Computed values

We ran HSE06 on r²SCAN geometries on a Ga atom (bonded to 4 O at 1.85 to 1.86 Å) in amorphous In-Ga-Zn-O (In:Ga:Zn = 2:1:3) (non-defective cell, melt-quench realization 1) (remark: such values missed their lab check; a learned potential made the glass) and found that its quadrupole coupling C_Q of ⁷¹Ga is -5.6 MHz. When an In atom (neighbours O at 2.09, 2.09, 2.21 and 2.27 Å; nearest metal In at 3.10 Å; 1.9 Å from the defect) with the most spin in its sphere at an O vacancy (charge +1; the missing O was bonded to 2 In and 1 Zn; nearest metals In at 1.9 Å, In at 2.2 Å, Zn at 2.5 Å, Ga at 3.4 Å and Ga at 3.6 Å) in InGaZnO$_4$ in the amorphous phase is calculated with LAK on r²SCAN geometries (remark: a learned potential made the glass; this form is never the stable one in HSE06), the net s spin on the atom (in its PAW sphere) is 0.124 electrons, the net p spin on the atom (in its PAW sphere) is 0.078 electrons and the net d spin on the atom (in its PAW sphere) is -0.001 electrons.